r2SCAN run on monoclinic IrNi2Te4 (C2/m, monoclinic) finished: mean Bader charge (Ni) = 0.13 e, mean Bader charge (Ir) = -0.42 e, mean Bader charge (Te) = 0.04 e
r2SCAN run on monoclinic Mo4V3Ti4 (C2/m, monoclinic) finished: electrons per atom (filled shells, Ti 3d) = 2.9, band centre from the Fermi level (filled shells, Ti 3d) = -1.56 eV, electrons per atom (filled shells, V 3d) = 3.9, band centre from the Fermi level (filled shells, V 3d) = -1.53 eV, electrons per atom (filled shells, Mo 4d) = 5.5, band centre from the Fermi level (filled shells, Mo 4d) = -2.06 eV
r2SCAN run on YbCuSi (P63/mmc) finished: mean Bader charge (Yb) = 1.52 e, mean Bader charge (Cu) = -0.62 e, mean Bader charge (Si) = -0.90 e
r²SCAN+rVV10 run on TlAg2InCl6 (R3) finished: nearest neighbours (In–Cl) = 2.53 Å, nearest neighbours (Ag–Cl) = 2.68 Å, nearest neighbours (Tl–Cl) = 3.05 Å
r²SCAN+rVV10 run on tetragonal Ag4Ba2Sb3As (P-4m2, tetragonal), recoil-free γ-ray resonance absorption by antimony-121 finished: mean isomer shift against InSb = 0.26 mm/s
r2SCAN run on tetragonal Ga2ZnCo2 (P4/mbm, tetragonal) finished: states at the Fermi level per eV per atom of its element (Co 3d) = 0.40, states at the Fermi level per eV per atom of its element (Zn 3d) = 0.005, states at the Fermi level per eV per atom of its element (Ga 4s) = 0.021, states at the Fermi level per eV per atom of its element (Ga 4p) = 0.14
r²SCAN+rVV10 run on MgHg3Se4 (I-42m) finished: distance to the next valence band = 0.00 eV
r2SCAN run on A15 AlNb3 (Pm-3n, cubic) finished: field gradient Vzz (Nb) = 14.5 ×10²¹ V/m², field gradient's asymmetry (Nb) = 0.00, quadrupole coupling size (Nb) = 112 MHz, highest NQR line (Nb) = 18.7 MHz, field gradient Vzz (Al) = 0.00 ×10²¹ V/m²
HSE06 run on CoPt2Cu (Cmmm) finished: calculated band gap = 0.00 eV
r²SCAN+rVV10 run on monoclinic TaC10N2H10Cl4 (C2/m, monoclinic) finished: field gradient Vzz (N) = -4.89 ×10²¹ V/m², field gradient's asymmetry (N) = 0.14, quadrupole coupling size (N) = 2.42 MHz, highest NQR line (N) = 1.89 MHz, field gradient Vzz (Ta) = 24.8 ×10²¹ V/m², field gradient's asymmetry (Ta) = 0.30
r2SCAN run on tetragonal GaZn7La2 (P-4m2, tetragonal) finished: mean Bader charge (La) = 1.50 e, mean Bader charge (Zn) = -0.38 e, mean Bader charge (Ga) = -0.38 e
r²SCAN+rVV10 run on rhombohedral Gd2TeI2 (R-3m, rhombohedral) finished: sizes of spin moments (with spin-orbit coupling, Gd) = 7.12 μB